First-principles data

compound  space group  system  method  remark  E_surf [J m-2]
RbAuO2(210) surface  Pmmm, orthorhombic  -  DFT (r2SCAN)  -  0.27
AlB2-type YB2  P6/mmm  (21-31) surface  DFT (r2SCAN)  -  1.98
CsSr2As(0001) surface  R-3m, rhombohedral  -  r2SCAN+rVV10  -  0.17
Pd3PtHg4(112) surface  I4/mmm, tetragonal  -  DFT (r2SCAN)  -  1.01
Ca2Si(10-13) surface  P63/mmc, hexagonal  -  r2SCAN+rVV10  perhaps lowered by a distortion  0.49
InPb2Bi(212) surface  P4/mmm, tetragonal  -  r2SCAN+rVV10  perhaps lowered by a distortion  0.44
RbB2PO6(001) surface  I-42d, tetragonal  -  DFT (r2SCAN)  -  0.22
half-Heusler ZrNiBi(331) surface  -  spin-paired calculation  DFT (r2SCAN)  -  0.93
beta-WB(130) surface  Cmcm, orthorhombic  -  DFT (r2SCAN)  -  2.55
ZnBe3Te4  P-43m  (110) surface  r2SCAN+rVV10  -  0.53
SrAcGaTiO6  P42/mmc  (102) surface, another cut  DFT (r2SCAN)  may be polar  2.01
LuHf3NiRh3Bi4(10-11) surface  R3m, rhombohedral  spin-paired calculation  r2SCAN+rVV10  may be polar  1.68
PbPtS3(103) surface  Pnma, orthorhombic  -  r2SCAN+rVV10  -  0.53
BaBi3O4SeI  P4/nmm  (001) surface  DFT (r2SCAN)  -  0.24
Li3Pd2Be13(0001) surface  P-6m2, hexagonal  -  DFT (r2SCAN)  -  1.92
Dy12Pb3SnB4  Im-3m  (100) surface  DFT (r2SCAN)  -  1.14
ordered Zr0.25Ti0.75(21-30) surface  P6/mmm, hexagonal  -  DFT (r2SCAN)  -  2.09
Ag2ZnSiTe4(101) surface  I-4, tetragonal  -  DFT (r2SCAN)  -  0.28
Gd2Mn2Ni5Cu3(0001) surface  R3m, rhombohedral  -  DFT (r2SCAN)  -  1.50
KCoMn2O6(001) surface  Cmcm, orthorhombic  another termination  r2SCAN+U  may be polar  1.03
Li2LaGaSe4(110) surface  I-42m, tetragonal  -  DFT (r2SCAN)  -  0.49
BiAlSe2(01-18) surface  R-3m, rhombohedral  -  r2SCAN+rVV10  -  0.46
Cu2Hg3Ga2S2Cl6(-112) surface  P-1, triclinic  -  DFT (r2SCAN)  -  0.09
Ti3GaC2 MAX phase(10-11) surface  -  -  DFT (r2SCAN)  -  2.30
Cs2RbTlCu4Ge4Se12(201) surface  P4cc, tetragonal  -  DFT (r2SCAN)  perhaps lowered by a distortion  0.22
Zr2CoGa8  P4/mmm  (100) surface, no spin  DFT (r2SCAN)  -  1.18
CaCo2O4(201) surface  Pnma, orthorhombic  spin-paired calculation  r2SCAN+rVV10  -  2.31
LaInBiSb(111) surface  C2/m, monoclinic  -  r2SCAN+rVV10  perhaps lowered by a distortion  0.74
CaMg8Ag4(301) surface  I4/mmm, tetragonal  -  DFT (r2SCAN)  -  0.91
Ta4Co4AlGe3(110) surface  P-43m, cubic  spin-paired calculation  DFT (r2SCAN)  -  2.62
MgHg2(101) surface  I4/mmm, tetragonal  -  DFT (PBEsol)  -  0.69
YBeSi(0001) surface  P63/mmc, hexagonal  -  DFT (PBEsol)  -  1.96